Calculated properties

r2SCAN+rVV10 run on β-ZrF4(100) slab, ligand transfer F* + BCl3 → Cl* + BFCl2, which hands Cl to a top Zr atom (originally bonded to 6 F; already with 2 Cl in place of as many F), 1.54 nm^2 surface supercell (remark: not checked against measurements; other bonds change too) finished: reaction energy from the separated reactants to the separated products = -0.31 eV
RPBE//rev-vdW-DF2 run on cleavage of adsorbed cyclo[CH(SiI)CHCHCHCH] into adsorbed cyclopentadienyl and adsorbed SiI on the Si-terminated Mo3Si(110) surface (remark: not checked against measurements) finished: reaction energy with each species adsorbed separately = -0.31 eV
ωB97M-V//r2SCAN+rVV10 run on amorphous SiO2 with 4.1 OH/nm², reaction O-H* + Ru(EtCp)2 → O-Ru(EtCp)* + EtCpH (Ru(EtCp)2 = bis(ethylcyclopentadienyl)ruthenium) at a full inhibitor layer of butyltrihydroxysilane (bound by Si(nBu)(OH)3 + H* → SiC4H11O2* + H2O; 2.8 per nm²), simulation cell cross-section 1.45 nm² (remark: not checked against measurements; one patch of a glass that a learned potential made; the slab has a lower form) finished: energy of the adsorbed products relative to the separated reactants = 1.45 eV, reaction energy from the separated reactants to the separated products = 1.62 eV
r2SCAN+rVV10//rev-vdW-DF2 run on dissociation of adsorbed CH2CH(CH2)O into adsorbed CH2CHCH2 and O on Mo(111) (remark: not checked against measurements) finished: reaction energy with each species adsorbed separately = -1.31 eV
RPBE//rev-vdW-DF2 run on CHCCHCHC(a) → CCHCHC(a) + CH(a) on the ruthenium (10-11) surface (remark: not checked against measurements) finished: reaction energy with each species adsorbed separately = -0.92 eV
rev-vdW-DF2 run on the reaction Al(N(CH3)2)F2* → AlF2* + N(CH3)2* on Al/Co-terminated CoAl(110) (remark: this method puts whole depositions too far uphill) finished: reaction energy with each species adsorbed separately = 0.24 eV
optB88-vdW//rev-vdW-DF2 run on bond scission in Si3H8* yielding SiH3SiH2SiH2* + H* on TiSi2(111) (Strukturbericht C54, Si-terminated, 8.8 preadsorbed Si* per nm²), cell cross-section 1.36 nm^2 (remark: not checked against measurements) finished: reaction energy with each species adsorbed separately = -0.53 eV
r2SCAN+rVV10//rev-vdW-DF2 run on dissociation of adsorbed CH2CCH into CHCCH* and H* on Si-terminated CoSi2(111) (remark: not checked against measurements) finished: reaction energy with each species adsorbed separately = 0.26 eV